First-principles data

Within DFT-HSE06, β-GeSe2 (P21/c) is found to have a theoretical least direct gap of 2.44 eV. In experiments on GeSe2 (P21/c), the band gap is 2.5 eV (crystalline).
rhombohedral Sr6CaHf(BO3)6 (R-3) was studied in DFT-r2SCAN, where its magnetic moment equals 0.00 μB/atom.
Heusler Ru2MnGa (Fm-3m) was studied in DFT-r2SCAN, where its largest atomic moment equals 3.02 μB, its magnetisation equals 0.00 T, its size of the spin polarisation at Fermi level equals 0.00 % and its lead of parallel spins over the best other order equals -46 meV per magnetic atom.
Within DFT-r2SCAN, αII-VO(PO4) is found to have a shear modulus of 43 GPa and a Young's modulus of 97 GPa.
Cu on the Mg site (Cu_Mg) in rhombohedral Mg2TeSe (R3m) was studied in the study of a defect in HSE06 (in r2SCAN+rVV10's lattice), where its defect's acceptor level by HSE06, above the valence-band top equals 0.94 eV and its defect's deepest level by HSE06, from the nearer band edge equals 0.94 eV.
orthorhombic BaZn2O3 (Immm) was studied in DFT-PBEsol, where its magnetic moment equals 0.00 μB/atom.
Within DFT-HSE06, tetragonal Cu4TiTe4 (I-42m) is found to have a theoretical band gap of 1.56 eV.
orthorhombic K2SO4 was studied in DFT-r2SCAN, where its bulk modulus equals 35 GPa.